{"formula": "LiTaCo2H6", "sg": "Pmmm, #47", "case": "treated as non-magnetic", "xc": "r²SCAN", "cell volume per atom [Å³/atom]": 6.6}
{"formula": "MgSiF6", "sg": "P312, #149", "xc": "r²SCAN0", "cell volume per atom [Å³/atom]": 12.9}
{"formula": "RbScTiO4", "sg": "P-1, #2", "xc": "r²SCAN+rVV10", "cell volume per atom [Å³/atom]": 15.3}
{"formula": "K2Ga3", "sg": "I4/mmm", "xc": "r²SCAN+rVV10", "cell volume per atom [Å³/atom]": 26.8}
{"formula": "CaReF6", "sg": "R-3, #148", "xc": "r²SCAN", "cell volume per atom [Å³/atom]": 16.5}
{"formula": "Ba2EuBiO6", "sg": "P-1", "xc": "r²SCAN+rVV10", "cell volume per atom [Å³/atom]": 16.1}
{"formula": "K2LiNbO4", "sg": "I-4, #82", "xc": "r²SCAN", "cell volume per atom [Å³/atom]": 16.2}
{"formula": "NaIrPtB2", "sg": "Fdd2, #43", "xc": "PBE", "cell volume per atom [Å³/atom]": 14.6}
{"formula": "Mg2Ni3P", "sg": "R-3m, #166", "xc": "r²SCAN", "cell volume per atom [Å³/atom]": 12.6}
{"formula": "NaCaP", "sg": "F-43m", "xc": "PBE", "cell volume per atom [Å³/atom]": 26.0}
{"formula": "SmHS", "sg": "P-6m2", "xc": "r²SCAN", "cell volume per atom [Å³/atom]": 16.3}
{"formula": "NbRhGe", "sg": "F-43m, #216", "xc": "r²SCAN", "cell volume per atom [Å³/atom]": 17.5}